Simulation summary

| formula | space group | case | method | remark | result |
|---|---|---|---|---|---|
| amorphous HfO2 on amorphous InGaZnO4 | - | O atom (bonded to 2 Zn at 1.87 to 1.96 Å and 1 In at 2.07 Å; 1.7 Å from the defect's centre; at the interface) at interstitial H (charge +1; 1.7 Å into the amorphous HfO2 from the interface) in a stack | HSE06 ΔSCF | atoms' shifts narrowly missed their lab check; one small model of the interface | core-level O 1s binding-energy shift (relative to the same atom without the defect) 0.53 eV |
| alpha-alumina | - | Si_Al-V_O pair, charge +1, atom: O with 1 Si at 1.80 Å and 3 Al at 1.89 to 2.06 Å, 1.8 Å from the defect | HSE06 ΔSCF on r²SCAN geometries | such values missed their lab check | core-level O 1s binding-energy shift (relative to the perfect crystal) 0.55 eV |
| InGaZnO4 (IGZO) | P2/m | Hf_In-O_i pair, Ga and Zn ordered in rows, charge +1, on the In site with 6 O at 2.17 to 2.23 Å and the O site with 1 Ga at 1.94 Å and 3 In at 2.21 to 2.23 Å, atom: O with 1 O at 1.46 Å, 1 Ga at 1.98 Å and 1 Hf at 2.19 Å, part of the defect | HSE06 ΔSCF on r²SCAN geometries | such values missed their lab check | core-level O 1s binding-energy shift (relative to the mean over O's sites in the perfect crystal) 2.11 eV |
| bare (110)-oriented tantalum surface | - | O atom (in C2H3O; bonded to C, and to 3 Ta of the surface) of reacted acetic acid (split into C2H3O (on Ta) and OH (on Ta)), coverage 0.81 per nm² | RPBE ΔSCF on r²SCAN+rVV10 geometries | not checked against measurements; other products may be lower | core-level O 1s binding-energy shift (relative to O bonded to C in gaseous AcOH, after adding the adsorbate-free surface's work function) -1.36 eV |
| α-cristobalite SiO2(101) surface with 2.4 OSi(CH3)3 and 2.4 OH groups per nm² | - | O atom (in C5H2F6O2; bonded to C, and to Si of the surface; accepting an H bond from O) of reacted hexafluoroacetylacetone (enol) (turned into C6H5F6O2 (with CH3 from the slab, on Si)), coverage 0.61 per nm² | HSE06 ΔSCF on r²SCAN+rVV10 geometries | not checked against measurements; one of several forms of this termination; other products may be lower | core-level O 1s binding-energy shift (relative to O bonded to C in gaseous Hhfac) -1.57 eV |
| Si0.75Ge0.25(001) channel strained to Si with HfO2/SiO2 as gate dielectric | - | O atom (bonded to 2 Si at 1.67 to 1.69 Å and 1 Hf at 2.49 Å; 0.6 Å into the amorphous SiO2 from the SiO2/HfO2 interface nearest the channel's lower face) in a stack | HSE06 ΔSCF | atoms' shifts narrowly missed their lab check; one small model of the interface; the alloy is an ordered stand-in | core-level O 1s binding-energy shift (relative to the mean line inside the amorphous SiO2 on the channel's upper face) 0.57 eV |
| HfO2/nitrided SiO2 on Si(001) | - | O atom (bonded to 2 Si at 1.64 to 1.69 Å with an angle of 144°; 3.4 Å from the defect's centre; 1.2 Å into the amorphous SiO2 from the Si/SiO2 interface at the channel's lower face) at a Si dangling bond (backed by three Si) (charge 0; spin moment 1 μB; 0.5 Å into the Si from the Si/SiO2 interface at the channel's lower face) in a stack | r²SCAN ΔSCF on HSE06 geometries | atoms' shifts narrowly missed their lab check; one small model of the interface; the mean of any spin-split line | core-level O 1s binding-energy shift (relative to the mean line inside the amorphous SiO2 on the channel's upper face without the defect) -0.23 eV |
| hydroxylated (001) face of monoclinic-phase HfO2 bearing 7.6 bridging OH groups per square nanometer | - | O atom (in C5H7O2; bonded to C; accepting 2 H bonds from O) of reacted acetylacetone (enol) (split into C5H7O2 (on Hf) and H (on O)), coverage 0.95 per nm² | HSE06 ΔSCF on r²SCAN+rVV10 geometries | not checked against measurements; other products may be lower | core-level O 1s binding-energy shift (relative to O bonded to C in gaseous Hacac) -1.04 eV |
| Si4O5N2/Si(001) interface | - | O atom (bonded to 2 Si at 1.63 to 1.64 Å with an angle of 139°; 2.6 Å from the defect's centre; 1.4 Å into the amorphous Si4O5N2 from the interface) at an O vacancy (charge 0; 1.3 Å into the amorphous Si4O5N2 from the interface) in a stack | r²SCAN ΔSCF on HSE06 geometries | atoms' shifts narrowly missed their lab check; one small model of the interface | core-level O 1s binding-energy shift (relative to the mean line inside the amorphous Si4O5N2 without the defect) -1.02 eV |
| Mo(110) with half a monolayer of O adsorbed at three-fold hollows in a (2×1) pattern | - | O atom (bonded to H and C; donating an H bond to O) of intact adsorbed tBuCOOH, coverage 0.89 per nm² | PBEsol ΔSCF on r²SCAN+rVV10 geometries | not checked against measurements | core-level O 1s binding-energy shift (relative to O bonded to H and C in gaseous tBuCOOH, after adding the adsorbate-free surface's work function) -1.50 eV |
| (001) silicon with Hf0.5Zr0.5O2 over an interlayer of SiO2 | - | O atom (bonded to 2 Hf at 2.02 to 2.11 Å and 1 Zr at 2.12 Å; 0.6 Å into the amorphous Hf0.5Zr0.5O2 from the SiO2/Hf0.5Zr0.5O2 interface nearest the channel's upper face) in a stack | HSE06 ΔSCF | atoms' shifts narrowly missed their lab check; one small model of the interface; includes this model's interface dipole | core-level O 1s binding-energy shift (relative to the mean line inside the amorphous SiO2 on the channel's upper face) -0.88 eV |
| sinoite (disilicon dinitride oxide) | - | O_N-V_Si pair, charge -3, atom: O with 2 Si at 1.60 Å, part of the defect | PBEsol ΔSCF on r²SCAN geometries | such values missed their lab check | core-level O 1s binding-energy shift (relative to the perfect crystal) -1.88 eV |